{"formula": "ScIn2AlN4", "sg": "R3m", "xc": "PBEsol", "GH [GPa]": 118.6, "Young's modulus E in the Hill approximation [GPa]": 298.1, "elastic modulus C11 [GPa]": 379.9, "elastic modulus C12 [GPa]": 132.8, "elastic modulus C13 [GPa]": 99.64}
{"formula": "ordered Cs0.5K1.5AuBi", "sg": "Pm, no. 6", "xc": "PBEsol", "GH [GPa]": 6.49, "Young's modulus E in the Hill approximation [GPa]": 17.10, "maximum phonon frequency at Γ (simulation cell) [cm^-1]": 152.6, "mixing energy relative to Cs2AuBi and K2AuBi in the Cmcm structure [meV atom⁻¹]": 8.432, "polycrystalline Poisson's ratio ν (Hill average)": 0.318, "isotropic aggregate VP [km/s]": 2.005}
{"formula": "MgBeGe2Sb4", "sg": "I-4, no. 82", "xc": "MACE-MPA-0 (machine-learned potential)", "GH [GPa]": 14.79, "Young's modulus E in the Hill approximation [GPa]": 40.54, "elastic modulus C11 [GPa]": 61.68, "elastic modulus C12 [GPa]": 45.76, "elastic modulus C13 [GPa]": 46.86, "elastic modulus C33 [GPa]": 70.66}
{"formula": "BaPBiO6", "sg": "P312, no. 149", "xc": "PBEsol", "GH [GPa]": 41.01, "Young's modulus E in the Hill approximation [GPa]": 108.3, "elastic modulus C11 [GPa]": 206.8, "elastic modulus C12 [GPa]": 110.0, "elastic modulus C13 [GPa]": 51.58}
{"formula": "In2Al3As3Bi2", "sg": "Imm2, no. 44", "xc": "SevenNet-0 (machine-learned potential)", "GH [GPa]": 13.98, "Young's modulus E in the Hill approximation [GPa]": 38.19, "polycrystalline Poisson's ratio ν (Hill average)": 0.366, "isotropic aggregate VP [km/s]": 3.496, "polycrystalline shear wave velocity [km/s]": 1.608, "Debye characteristic temperature from elastic data [K]": 175.0}
{"formula": "Na2LaBiTe3S", "sg": "Pm", "xc": "PET-OMat-S (machine-learned potential)", "GH [GPa]": 13.66, "Young's modulus E in the Hill approximation [GPa]": 34.81, "maximum phonon frequency at Γ (simulation cell) [cm^-1]": 206.8, "mixing energy relative to Na2LaBiTe4 and Na2LaBiS4 in the P2/m structure [meV atom⁻¹]": 3.363, "polycrystalline Poisson's ratio ν (Hill average)": 0.274, "isotropic aggregate VP [km/s]": 2.906}
{"formula": "Ag2CdThTe4", "sg": "P2/m, no. 10", "xc": "PET-MAD-S 1.6 (machine-learned potential)", "GH [GPa]": 13.54, "Young's modulus E in the Hill approximation [GPa]": 36.64, "polycrystalline Poisson's ratio ν (Hill average)": 0.353, "isotropic aggregate VP [km/s]": 2.804, "polycrystalline shear wave velocity [km/s]": 1.337, "Debye characteristic temperature from elastic data [K]": 145.2}
{"formula": "ordered Cs0.5Rb0.5GeF3", "sg": "Pm, no. 6", "xc": "PET-MAD-S 1.6 (machine-learned potential)", "GH [GPa]": 6.34, "Young's modulus E in the Hill approximation [GPa]": 16.77, "polycrystalline Poisson's ratio ν (Hill average)": 0.323, "isotropic aggregate VP [km/s]": 2.533, "polycrystalline shear wave velocity [km/s]": 1.295, "Debye characteristic temperature from elastic data [K]": 156.6}